DFT results

Calculations on Ag1 Al1 Sc1 Sn1 (space group Pmmm, No. 47) with DFT-r2SCAN yield a B_0 of 86 GPa.
Calculations on Cd1 Hg3 Mg4 S2 Se6 (space group Cm, No. 8) (+2% uniaxial strain along [010]) with DFT-PBEsol yield a strain energy per atom of 1.313 meV per atom and a uniaxial tensile stress (negative in compression) of 0.802 GPa.
With DFT-r2SCAN, we obtain for α-Ta2C an average DOS within approximately ±0.2 eV of the Fermi level of 0.224 states/eV per atom, an average electron speed at the Fermi level of 5.052 10⁵ m/s, a Voigt–Reuss–Hill shear modulus of 150.5 GPa, a polycrystalline Young's modulus (Hill) of 381.4 GPa, a C11 of 495.6 GPa and a C12 of 172.6 GPa.
With rev-vdW-DF2, we obtain for GaSb3S3Te3 (space group Pm) (-1.5% uniaxial strain along [010], other dimensions held) a computed VBM–CBM gap of 0.0 eV.